1. *CHNH2 → *CNH2 + *H on Ni2Al3(10-11) (Al-terminated): rev-vdW-DF2 (remark: this method missed its lab check) activation barrier relative to the adsorbed reactant 1.47 eV
2. single Mo_Al defect 2.9 Å beneath the Al-terminated NiAl(100) surface: rev-vdW-DF2 (remark: this method missed its lab check on pure metals; the clean slab may be magnetic) energy to replace one aluminum atom with molybdenum using the elemental solids as reservoirs 2.16 eV
3. manganese atom replacing platinum in a free-standing 1T-PtSe2 monolayer: HSE06 preferred charge state when the Fermi level lies at the middle of the band gap 0.00 e, largest stable q (signed) 0.00 e, lowest thermodynamically stable charge state -1 e
4. 4H-SiC [P63mc], Ge on Si's site next to S on C's site, on the hexagonal site of C and the hexagonal site of Si, net spin 1 μB at charge +1 and 0 μB at charge 0: HSE06 (remark: the pair isn't bound at some charges; such values missed their lab check) photoluminescence linewidth at 0 K for recombination of a valence-band hole with the defect in charge state 0 0.48 eV
5. zinc-blende ZnTe, boron substitutional on zinc, charge state +1, free-carrier scattering neglected, defect concentration 1 × 10²⁰ cm⁻³: r2SCAN + T-matrix and Boltzmann transport (remark: this method missed its lab check on dopants that give free carriers; the defect's scattering is probably a little low) κ_L reduction at 300 K 22 %, increase in inverse thermal conductivity at 300 K 15 m K/kW
6. Si(001)-(2×1) with all other surface sites capped by H, reaction Sb(CH3)3(g) → Sb(CH3)2* + CH3* (dissociative adsorption) at neighbouring atoms of two dimers in one row (bare Si and bare Si), 2.36 nm² supercell: RPBE//r2SCAN+rVV10 (remark: not checked against measurements) adsorption energy of the reactant before it reacts (negative values mean binding) -0.69 eV, energy change on going from the separated reactants to the product -2.14 eV
7. shorted capacitor of polar (Pca21) Hf0.5Zr0.5O2 (001) on Ti-ended TiN(111) and under Au(111), 8 cation planes thick, ordered alloy, rock-salt TiN and fcc Au strained to fit the film, abrupt single-domain model, polarization counted from cubic fluorite, polarized away from the top interface, at the interface that the polarization points toward: r2SCAN+rVV10 (remark: not checked against measurements; the film became distorted at an interface; the film reconstructed here) film–electrode spacing, measured from the outermost cations to the first electrode plane 2.66 Å, electrode rumpling (first atomic layer) 0.16 Å, areal Bader charge density of the nearer half of the electrode 5.98 e/nm², average net Bader charge of the outermost O in the film -1.42 e, maximum protrusion of film oxygen beyond the film's outermost cations 1.57 Å
8. reaction Hf(N(CH3)2)3(NH3)(Cp)* → Hf(N(CH3)2)2(NH3)(Cp)* + N(CH3)2* on Hf/N-terminated HfN(100): r2SCAN+rVV10//rev-vdW-DF2 (remark: the same calculation in rev-vdW-DF2 missed its lab check) activation barrier relative to the adsorbed reactant 0.64 eV
9. Hf on Cu's site in amorphous Cu50Ta50, mean over sites: r2SCAN (remark: this method missed its lab check; a learned potential made the glass; only 1 site gave a value; sites were chosen for an easy hop of the host's atom) vacancy-hop activation energy relative to Cu self-diffusion (migration barrier difference minus binding energy) -0.49 eV
10. O vacancy near the interface of HfO2/SiO2 on the (110) surface of Si, 1.2 Å into the amorphous SiO2 from interface 1, the upper (110) face of Si against SiO2, at a site bonded to 2 Si, Fermi level at the VBM of Si, against O2 molecules: HSE06 (remark: one site in one model; a charge may be bound only by the small cell; not checked against measurements) E_f (q = -2) 8.45 eV
11. gas-phase reaction CuCp(CNMe) → CuCp + CNMe, CNMe: methyl isocyanide: a collision-limit estimate on r2SCAN-D4//PBE0-D3(BJ) (remark: not checked against measurements) upper limit of log10 k∞ (k∞ in s⁻¹) at 200 °C -11.7, upper limit of log10 k∞ (k∞ in s⁻¹) at 300 °C -6.5, upper limit of log10 k∞ (k∞ in s⁻¹) at 400 °C -2.9
12. Pd solute atom at the [0001]-tilt Σ7 (21-30) symmetric GB in hexagonal close-packed Ru, one impurity atom per 0.61 nm²: r2SCAN (remark: not checked against measurements; the host has moments that may be an artifact) energy change on moving the solute from a substitutional site in bulk Ru to the free-surface site where cleavage leaves it -1.02 eV
13. ordered Hf0.5Zr0.5O2 [No. 7], nitrogen substitutional on oxygen neighboring a tantalum substitutional on hafnium, polar orthorhombic phase, Hf and Zr in alternate (001) planes, charge -1, spin 1/2, on the O site with 2 Hf and 2 Zr at a mean 2.19 Å, about C1 symmetry, nucleus: Hf with 7 O at 2.03 to 2.29 Å, 3.82 Å from the atom with the most spin: HSE06 (remark: hardly checked against measurements for such a metal; the isotropic part lacks core polarization) isotropic hyperfine coupling constant of ¹⁷⁷Hf 3.14 MHz, axial part (A∥ − A_iso)/2 of the ¹⁷⁷Hf hyperfine tensor 0.44 MHz
14. non-crystalline Ga-Zn oxide of metal composition Ga:Zn = 1:1, Ga atom (bonded to 5 O at 1.95 to 2.02 Å), sample 5, generated by quenching, no defect introduced: r2SCAN with semicore states (remark: such values missed their lab check; a learned potential made the glass) C_Q (e²qQ/h) of ⁷¹Ga 18.4 MHz
15. P21/c monoclinic phase of ZrO2 with Tm dopants at 6.25% of cation sites and charge-neutralizing O vacancies at 1.56% of sites, stress-free, Zr30Tm2O63 SQS supercell, one configuration: HSE06 on r2SCAN+rVV10 geometries (remark: not checked against measurements) total energy difference with respect to the polar Pca2_1 polymorph -54.4 meV per formula unit
16. ClF3(ads) on freestanding ML-WSe2, coverage 0.66 × 10¹⁴ cm⁻², molecular state: RPBE-D3//r2SCAN+rVV10 (remark: not checked against measurements) electronic adsorption energy ΔE_ads, exothermic negative -0.44 eV